[transition-state theory on CCSD(T)//PBE0-D3(BJ)] gas-phase reaction Ge(NMe2)2 → GeH(NMe2) + MeN=CH2 (remark: not checked against measurements): log10 k_uni (s⁻¹) in the high-pressure limit at 200 °C = -3.9, log10 k_uni (s⁻¹) in the high-pressure limit at 300 °C = -0.8, log10 k_uni (s⁻¹) in the high-pressure limit at 400 °C = 1.4
[HSE06 hybrid DFT] Se vacancy in freestanding monolayer 1T-PtSe2: charge state with the lowest formation energy at midgap EF = 0.00 e, highest thermodynamically stable charge state = 1 e, minimum stable charge state = -1 e
[ωB97M-V//PBE0-D3(BJ)] gas-phase reaction InMe2(OiPr) → InMe(OiPr) + Me (remark: not checked against measurements): bond dissociation enthalpy at 298 K = 263.9 kJ/mol, reaction Gibbs free energy at 298 K and 1 bar = 221 kJ/mol, reaction Gibbs free energy at 500 K and 1 bar = 190 kJ/mol, reaction Gibbs free energy at 700 K and 1 bar = 159 kJ/mol
[r2SCAN meta-GGA] amorphous indium-zinc oxide (1:1 In:Zn), In atom (neighbours O at 2.10, 2.11, 2.13, 2.32 and 2.53 Å; nearest metal Zn at 3.10 Å; 2.11 Å from the defect) at an O vacancy (charge +1; the missing O was bonded to 1 In and 2 Zn; nearest metals Zn at 1.7 Å, Zn at 1.9 Å, In at 2.1 Å, Zn at 3.4 Å and Zn at 3.5 Å) (remark: not checked against measurements; a learned potential made the glass; this method's Ga and In couplings were 30 to 70% too small in two measured radicals; the isotropic part lacks core polarization; this form is never the stable one in HSE06): isotropic hyperfine parameter a for In-115 = 296 MHz, principal ¹¹⁵In hyperfine coupling constant of least magnitude = 269 MHz, principal value of A(¹¹⁵In) with the second-largest magnitude = 270 MHz, largest-magnitude principal value of the ¹¹⁵In hyperfine tensor = 349 MHz
[DFT (PBEsol)] Ta30Al45C25 with an amorphous structure, melt-quenched (remark: some light atoms bonded to each other; a learned potential made the glass): volumetric mass density = 8.14 g cm⁻³
[HSE06 on r2SCAN geometries] amorphous indium-gallium oxide (1:5 In:Ga), O atom (bonded to 3 Ga; 2.76 Å from the defect) at an O vacancy (charge 0; the missing O was bonded to 3 Ga; nearest metals Ga at 1.5 Å, Ga at 1.6 Å, Ga at 2.3 Å, In at 3.1 Å and Ga at 3.4 Å) (remark: such values missed their lab check; a learned potential made the glass): electric quadrupole coupling constant C_Q of the O-17 nucleus = 6.09 MHz
[ωB97M-V//ωB97X-D3(BJ)] the gas-phase dissociation SiBr(OMe) → SiBr + OCH3 (remark: not checked against measurements): energy required to break the bond at T = 0 K = 4.78 eV
[r2SCAN meta-GGA] hexagonal Ru (P63/mmc), unsupported 0.64-nm-thick nanosheet with (0001) faces, made, 3 atomic layers, with 7.9 Cl atoms/nm² adsorbed in an ordered layer on the top face: z(Cl) − z(highest film atom) = 1.97 Å, shortest Cl(ads)–Ru interatomic distance = 2.40 Å, shortest distance from adsorbed Cl to Cl = 2.71 Å
[transition-state theory on HSE06-D3(BJ)//r2SCAN+rVV10] amorphous Si3N4 surface with 4.3 NH2 nm⁻² and 4.3 NH nm⁻², reaction N-[C2H6ClSi]* + HfCl4 → N-HfCl3* + [C2H6ClSi]Cl at a full inhibitor layer of dichlorodimethylsilane (bound by SiMe2Cl2 + H* → SiC2H6Cl* + HCl; 2.6 per nm²), less one molecule per cell,, 1.16 nm² cell, gas at 10 Pa (remark: not checked against measurements; an unconfirmed saddle; its edge-sharing tetrahedra may be unusually reactive; one patch of a glass that a learned potential made; the slab has a lower form; with estimated vibrations): log10 of the first-order rate constant for reaction of the adsorbed species, in s⁻¹, at 250 °C = -21.1
[ωB97M-V/SMD//B3LYP-D4] third transition state in the aqueous cleavage of the Si-Si bond of Si(GeH3)2(OH)-SiH3 (a cluster model of SiGe) by HF2⁻, 3 further explicit waters, etchant at 1 mol/L, associative path; at this point: H transfer (remark: the vibrations don't confirm a saddle): IAO charge on the central Si atom = 1.17 e, IAO charge on the leaving Si = -0.20 e
[r2SCAN on r2SCAN+rVV10 geometries] organosilicate glass (SiCOH) with CH3/Si = 2/3 (Si27C18O45H54 model), reaction Si-O + HCl → Si-Cl + H-O of one molecule with one Si-O bond, at one 1.62 Å bond picked as typical, with the attacked Si bonded to 4 O, and the leaving O to 2 Si at an angle of 145° to the bond (remark: the same calculation in r2SCAN+rVV10 missed its lab check on reaction energies; the glass is a bond-switching model): energy change on reaction, starting from the free gas and the gas-free glass (negative when favoured) = 0.77 eV
[ωB97M-V//ωB97X-D3(BJ)] the gas-phase dissociative electron attachment e⁻ + HfCl(OEt) → HfCl + OEt⁻ (remark: not checked against measurements; the spin-orbit correction may lower a closed shell slightly too much): thermodynamic threshold energy at 0 K = 3.76 eV
[r2SCAN + Boltzmann transport] flat (001) face of ZrSi in the CrB structure, with no adatoms or overlayer, primitive surface cell (remark: this method missed its lab check on pure metals): diffusivity of surface scattering, 1 - p (0 if perfectly specular) = 0.338, direction-averaged (ρ − ρ_bulk)·d per surface of a thick film = 17.11 μΩ cm nm, excess resistivity × film thickness per surface, thick-film limit, for current flow along [100] = 25.12 μΩ cm nm, excess resistivity × film thickness per surface, thick-film limit, for current flow along [010] = 9.01 μΩ cm nm, unrelaxed 1 − p, with p the Fuchs specularity parameter (0 for specular reflection) = 0.237, surface-scattering contribution to the resistivity–thickness product per surface, thick-film limit, for fully diffuse scattering (p = 0) = 50.58 μΩ cm nm
[HSE06 hybrid DFT] N interstitial inside the layer of free-standing monolayer 2H-WS2 (remark: a charge is only barely stable): charge state with the lowest formation energy at midgap EF = 0.00 e, highest thermodynamically stable charge state = 1 e, minimum stable charge state = -1 e
[harmonic transition-state theory on rev-vdW-DF2] reaction H2O* + I* → HI* + OH* on Al-terminated θ-CuAl2(001) (remark: this method missed its lab check on barriers): common logarithm of the rate constant of the forward reaction in s⁻¹ per site, at 200 °C and unit coverages = 6.2, common logarithm of the rate constant of the forward reaction in s⁻¹ per site, at 300 °C and unit coverages = 7.3, common logarithm of the rate constant of the forward reaction in s⁻¹ per site, at 400 °C and unit coverages = 8.0, log10 of the site-normalized backward rate constant in s⁻¹ at unit coverages, 300 °C = 10.4
[optB88-vdW//rev-vdW-DF2] MoO2(acac)2 adsorbed on Mo(110) precovered with 11.4 Si per nm², 1.75 nm² cell, acac: acetylacetonate (remark: the same calculation in rev-vdW-DF2 missed its lab check on clean surfaces; an adsorbed state may be short-lived; it binds differently on the clean surface): E_ads − E_ads(clean surface), positive if weaker = 2.60 eV
[r2SCAN ΔSCF on r2SCAN+rVV10 geometries] bare Rh(111), surface Rh atom (bonded to 9 Rh, and to O of the adsorbate; 0.1 Å above the adsorbate-free surface's top heavy atom; one of 2 alike) beside the adsorbed product of the step MoO2Cl2 → MoO2Cl* + Cl*, coverage 1.01 per nm² (remark: its lab check passed, but had no case like this; the product may have lower forms): Rh 3d5/2 core-level binding energy (CLBE, Fermi-level reference, aligned to one measured peak) = 307.08 eV, XPS chemical shift of Rh 3d5/2 from the substrate component = -0.14 eV, ΔBE_initial(Rh 3d5/2) vs. substrate peak = -0.21 eV, Rh 3d5/2 core-level shift from the substrate line (final-state part only) = 0.07 eV
[rev-vdW-DF2] 5-layer stack of BN in Ab Ca Bc Cb Bc stacking, sites lettered from the bottom, anions in capitals (remark: not checked against measurements): cell parameter a (kept at the isolated-layer value) = 2.509 Å, interlayer adhesion energy per interface = 21.25 meV/Å^2, electrostatic potential of the top vacuum region relative to the bottom one = -280.0 mV, out-of-plane polarization P_2D (positive upward) = -2.479 pC/m
[binary-encounter-Bethe (BEB) theory on Hartree-Fock orbitals with an ωB97M-V threshold] gaseous B(NH2)2, name: diamidoboron (remark: not checked against measurements): total electron-impact ionization cross section at the peak = 7.11 Å², electron energy E_max at peak ionization cross section = 74 eV
[vdW-DF2] RuCp2 adsorbate on the bare Ti(0001) surface, coverage 0.84 per nm², reacted: split into RuC10H8 (on Ti) and 2 × H (on Ti), 1 Ru-C and 2 C-H bonds opened (remark: the same calculation in r2SCAN+rVV10 missed its lab check; other products may be lower): reactive adsorption energy E_ads vs. gas-phase adsorbate (more negative = stronger binding) = -4.21 eV
[a collision-limit estimate on CCSD(T)//PBE0-D3(BJ)] gas-phase reaction BMe3(NHMe2) → BMe3 + HNMe2 (remark: not checked against measurements): log10 of the upper limit to the high-pressure-limit rate constant (s⁻¹) at 200 °C = 10.6, log10 of the upper limit to the high-pressure-limit rate constant (s⁻¹) at 300 °C = 12.1, log10 of the upper limit to the high-pressure-limit rate constant (s⁻¹) at 400 °C = 13.1
[r2SCAN+rVV10] unsupported 6-cation-layer ZrO2 (001) slab cleaved from the monoclinic P21/c phase, with 1 H2O taken up on each face per 27 Å² cell (remark: not checked against measurements; sensitive to the arrangement of H; the k-mesh can miss a band edge): ionization energy averaged over both surfaces = 7.08 eV, Eea averaged over the two sides = 2.84 eV, computed Eg (counting any surface states) = 4.24 eV
[PBEsol on r2SCAN geometries] CoSi2 (Fm-3m), Au on Co's site (remark: not checked against measurements): E_sol(Au), μ_Au = E_bulk(Au), μ_Co = E_bulk(Co) = 1.96 eV
[ωB97M-V/C-PCM//B3LYP-D4] the aqueous cleavage of the Si-N bond of Si(NHSiH3)3-NH2 (a cluster model of silicon nitride) by HF with H3PO4, 3 further explicit waters, etchant at 1 mol/L, its parts already together, associative path (remark: this method missed its lab check): Gibbs free energy change for forming the third intermediate (adduct) from the isolated reactants at 25 °C = -42.3 kJ/mol, ΔG‡ of TS4 (Si–O bond scission) measured from the separated reactants at 25 °C = 0.1 kJ/mol, ΔG(separated reactants → adduct Int4) at 25 °C = -44.1 kJ/mol, Gibbs free energy of TS5 (H transfer) relative to the separated reactants at 25 °C = -27.1 kJ/mol, free-energy difference at 25 °C (fifth intermediate, an adduct, minus separated reactants) = -28.2 kJ/mol, ΔG‡ of the Si-N bond-breaking transition state TS6 with respect to the separated reactants at 25 °C = -15.9 kJ/mol